Computed values

| compound | space group | case | method | remark | Q with thermal equilibrium vacancies (Nb-rich limit) [eV] | Q with thermal equilibrium vacancies (N-rich limit) [eV] |
|---|---|---|---|---|---|---|
| Nb4N3 | I4/mmm | Hf diffusing by the vacancy mechanism, at a Nb lattice site with a paired Nb vacancy, rich limits bounded by the pure elements or by spontaneously forming vacancies, no competing compounds included | RPBE on r²SCAN geometries | the same calculation in r2SCAN missed its lab check; diffusion in real samples may be far faster | 5.05 | 3.68 |